Q: What does r²SCAN+rVV10 give for single cesium adatom on suspended monolayer InSe without defects (landing site, 64 atoms in the sheet supercell) (remark: the spin state depends on the k-mesh)?
A: The highest occupied eigenvalue aligned to the electrostatic vacuum potential on the atom's side is -3.09 eV and the lowest unoccupied level relative to vacuum on the atom side is -3.03 eV.

Q: What does r²SCAN+rVV10 give for single Zr atom on free-standing monolayer 1H-MoSe₂ with a single Mo vacancy (landing site, 80 atoms in the sheet supercell)?
A: The highest occupied eigenvalue aligned to the electrostatic vacuum potential on the atom's side is -4.42 eV and the lowest unoccupied level relative to vacuum on the atom side is -4.12 eV.

Q: What does HSE06+rVV10 on r²SCAN+rVV10 geometries give for one Ga atom on free-standing monolayer InSe with one Se vacancy in the upper face (where it lands from above, in a periodic sheet of 63 atoms)?
A: The highest occupied eigenvalue aligned to the electrostatic vacuum potential on the atom's side is -4.90 eV and the lowest unoccupied level relative to vacuum on the atom side is -4.23 eV.

Q: What does HSE06+rVV10 on r²SCAN+rVV10 geometries give for single Cs atom on free-standing monolayer 1H-MoSe₂ with a single Mo vacancy (landing site, 80 atoms in the sheet supercell)?
A: The highest occupied eigenvalue aligned to the electrostatic vacuum potential on the atom's side is -4.49 eV and the lowest unoccupied level relative to vacuum on the atom side is -3.62 eV.

Q: What does HSE06+rVV10 on r²SCAN+rVV10 geometries give for one Cs atom on free-standing monolayer 1H-WSe2 with two neighbouring empty Se columns (where it lands, in a periodic sheet of 77 atoms)?
A: The highest occupied eigenvalue aligned to the electrostatic vacuum potential on the atom's side is -4.49 eV and the lowest unoccupied level relative to vacuum on the atom side is -3.60 eV.

Task: estimate the r²SCAN+rVV10 result for a single Nb atom on free-standing monolayer 1H-MoS₂ doped with O at both S sites of one column (landing site, 81 atoms in the sheet supercell).
Answer: highest occupied eigenvalue aligned to the electrostatic vacuum potential on the atom's side -4.53 eV and lowest unoccupied level relative to vacuum on the atom side -4.19 eV

Task: estimate the r²SCAN+rVV10 result for 1H-WSe₂ monolayer, free-standing, with two side-by-side Se vacancies in the upper Se plane and one V atom (at the site where it settles coming from above, 79 atoms per repeat unit of the sheet).
Answer: highest occupied eigenvalue aligned to the electrostatic vacuum potential on the atom's side -4.91 eV and lowest unoccupied level relative to vacuum on the atom side -4.02 eV

Q: What does r²SCAN+rVV10 give for a single Y atom adsorbed on a free-standing 1H-MoS₂ monolayer containing one substitutional Re at one Mo site (landing site, 81 atoms in the sheet supercell)?
A: The highest occupied eigenvalue aligned to the electrostatic vacuum potential on the atom's side is -4.26 eV and the lowest unoccupied level relative to vacuum on the atom side is -3.67 eV.

Q: What does r²SCAN+rVV10 give for one zirconium atom on an unsupported GaSe monolayer with one selenium vacancy on the upper side (at the site where it settles coming from above, 63 atoms per repeat unit of the sheet)?
A: The highest occupied eigenvalue aligned to the electrostatic vacuum potential on the atom's side is -5.10 eV and the lowest unoccupied level relative to vacuum on the atom side is -3.94 eV.

Q: What does r²SCAN+rVV10 give for Ga single atom + 21.8° 5/7 tilt GB (N-N bonds) in free-standing h-BN monolayer (at the site where it settles coming from above, 96 atoms per repeat unit of the sheet) (remark: the cell has a second, opposite boundary)?
A: The highest occupied eigenvalue aligned to the electrostatic vacuum potential on the atom's side is -5.30 eV and the lowest unoccupied level relative to vacuum on the atom side is -4.10 eV.

Q: What does HSE06+rVV10 on r²SCAN+rVV10 geometries give for one Cd atom on free-standing monolayer 1T-PtSe2 with two Se vacancies, one in each face and as close as they can be (where it lands, in a periodic sheet of 46 atoms)?
A: The highest occupied eigenvalue aligned to the electrostatic vacuum potential on the atom's side is -5.26 eV and the lowest unoccupied level relative to vacuum on the atom side is -4.62 eV.

Task: estimate the HSE06+rVV10 on r²SCAN+rVV10 geometries result for one Re atom on free-standing monolayer h-BN with a 21.8° tilt boundary of pentagons and heptagons, with N-N bonds (where it lands from above, in a periodic sheet of 96 atoms) (remark: the cell has a second, opposite boundary).
Answer: highest occupied eigenvalue aligned to the electrostatic vacuum potential on the atom's side -4.81 eV and lowest unoccupied level relative to vacuum on the atom side -2.17 eV